Calculated properties

Task: estimate the r2SCAN result for Nb5CuO6 (P4/mmm) (far pair) (remark: doubtful: it includes the strain energy of another functional's geometry).
Answer: pair binding energy (negative = bound) -0.514 eV